Computed values

Within DFT-r2SCAN, the (11-20) surface of TiBeN₂ [P3m1] is found to have a specific surface energy of 1.9 J/m^2.